Simulation summary

Within DFT (PBEsol), Mg2Mn3AlSe8 in R-3m is found to have a density of electronic states g(E) within roughly 0.4 eV on either side of the Fermi level of 0.399 states/eV per atom, a spin polarization near the Fermi level of 48.98 % and a largest on-site spin moment of 3.704 Bohr magnetons.

Neutral Hf_W in HfWN2 in P-6m2, hexagonal (36-atom cell) was studied in r2SCAN meta-GGA, where its density of electronic states g(E) within roughly 0.4 eV on either side of the Fermi level equals 0.143 states/eV per atom.